{"compound": "RbBiF6", "space_group": "R-3", "system": "(11-20) surface, 15.7 Å film", "method": "r²SCAN+SOC", "conduction band minimum below the vacuum level [eV]": 6.3}